DFT results

We ran r2SCAN+D4 on (C4H5O2N3)(NH3) (space group P1, No. 1) and found that its net magnetization is 0.00 Bohr magnetons per atom.

We ran vdW-DF-cx on TlF (space group Pbcm, No. 57) and found that its net magnetization is 0.00 Bohr magnetons per atom.

We ran HSE06 on ZnSnN2 (space group Pmc2_1, No. 26) and found that its net magnetization is 0.00 Bohr magnetons per atom.

When ZrNb (space group P4/nmm, No. 129) is calculated with r2SCAN, the net magnetization is 0.00 Bohr magnetons per atom.

We ran HSE06+D3 on MgCuAs (space group Pnma) and found that its net magnetization is 0.00 Bohr magnetons per atom.

We ran r2SCAN+rVV10 on LiBeSb (space group R3m, No. 160) and found that its net magnetization is 0.00 Bohr magnetons per atom.

When Nb3Ge2 (space group P4/mbm, No. 127) is calculated with r2SCAN, the net magnetization is 0.00 Bohr magnetons per atom.

When Na3AgCl4 (space group Pm-3m) is calculated with r2SCAN, the net magnetization is 0.00 Bohr magnetons per atom.

When Na2Be3O4 (space group C2, No. 5) is calculated with r2SCAN, the net magnetization is 0.00 Bohr magnetons per atom.

When NaNO2 (space group Imm2, No. 44) is calculated with r2SCAN+rVV10, the net magnetization is 0.00 Bohr magnetons per atom.

When α-BeCl2 (space group Ibam, No. 72) is calculated with r2SCAN+rVV10, the net magnetization is 0.00 Bohr magnetons per atom.

We ran r2SCAN+rVV10 on BaSrHfGeO6 (space group Pmmm, No. 47) and found that its net magnetization is 0.00 Bohr magnetons per atom.

When AgIn5Te8 (space group P-42m, No. 111) is calculated with r2SCAN+rVV10, the net magnetization is 0.00 Bohr magnetons per atom.

We ran HSE06 on FeN (space group F-43m) and found that its net magnetization is 0.00 Bohr magnetons per atom.

When Na2HgI4 (space group P-4m2, No. 115) is calculated with HSE06, the net magnetization is 0.00 Bohr magnetons per atom.

We ran r2SCAN on NaNi2S3 (space group R-3m, No. 166) and found that its net magnetization is 0.00 Bohr magnetons per atom.

We ran r2SCAN+U on ZnCo(PO4)(OH) (space group P-1, No. 2) and found that its net magnetization is 0.00 Bohr magnetons per atom.

We ran r2SCAN+rVV10 on HfBe2 (space group P6/mmm, No. 191) and found that its net magnetization is 0.00 Bohr magnetons per atom.

We ran r2SCAN on Mg6CoGe2H6 (space group P-3m1, No. 164) (remark: the magnetic order is undecided) and found that its net magnetization is 0.06 Bohr magnetons per atom.

We ran r2SCAN+rVV10 on SnS (space group Cmmm, No. 65) and found that its net magnetization is 0.00 Bohr magnetons per atom.

We ran PBEsol on YAlSi3 (space group Imma, No. 74) and found that its net magnetization is 0.00 Bohr magnetons per atom.

We ran rev-vdW-DF2 on ICl (space group Cmcm, No. 63) and found that its net magnetization is 0.00 Bohr magnetons per atom.

When La4PSe3 (space group Pm-3m, No. 221) is calculated with r2SCAN+rVV10, the net magnetization is 0.00 Bohr magnetons per atom.

We ran r2SCAN on Mo3Ir4Sn8 (space group P-3m1) (remark: the magnetic order is undecided) and found that its net magnetization is 0.10 Bohr magnetons per atom.